Within r2SCAN with semicore states, a Zn atom (bonded to 4 O at 1.92 to 2.03 Å) in InGaZnO<sub>4</sub> in a low-density amorphous state at 5.24 g/cm³ (sample 3, generated by quenching, no defect introduced) (remark: such values missed their lab check; a learned potential made the glass; the sign means little, as η is near 1) is found to have a quadrupole coupling C_Q of ⁶⁷Zn of -22.8 MHz.